According to r2SCAN+rVV10, Ag2ICl4 in C2/m has a DOS at the Fermi level of 0.71 per eV per atom.

At the r²SCAN level, ScMgIn6 in P4/mmm shows a DOS at the Fermi level of 0.53 per eV per atom.

At the r²SCAN level, CoAuSnSe3 in Cmcm shows a DOS at the Fermi level of 0.28 per eV per atom.

At the r²SCAN level, Sr2Au4Zn3Ge in P-4m2 shows a DOS at the Fermi level of 0.33 per eV per atom.

At the r²SCAN level, CaTlH in P4/nmm shows a DOS at the Fermi level of 0.25 per eV per atom.

According to r²SCAN, YRu2Ga3 in Cmcm has a DOS at the Fermi level of 0.53 per eV per atom.

At the r²SCAN level, Pd7Au3Zn2 in Fmmm shows a DOS at the Fermi level of 0.56 per eV per atom.

At the r²SCAN level, Sc6MnBi2 in P-62m shows a DOS at the Fermi level of 0.43 per eV per atom.